Calculated properties

[PET-MAD-S 1.6 (machine-learned potential)] Lu2AlGaN4 (No. 12): shear modulus (Hill average) = 108.7 GPa, Young's modulus (Hill average) = 277.5 GPa, Poisson's ratio (Hill average) = 0.277, longitudinal speed of sound in a polycrystal = 6.091 km/s, transverse speed of sound in a polycrystal = 3.385 km/s, elastic Debye temperature = 504.7 K